Within DFT (PBE), Pt2CoRuSi4 (Pm) is found to have a ⟨dNN⟩ (Ru site, 10-fold coordination) of 2.657 angstrom.